DFT results

RhCo [P3m1], Ag substituting for Rh (site 5 of 7), 14.3% Ag by HSE06 → density of states within about 0.4 eV of the Fermi level 0.440 states/eV per atom, spin polarisation near the Fermi level -34.04 %, net spin moment of the cell 21.86 μB, largest spin moment on one atom 2.430 μB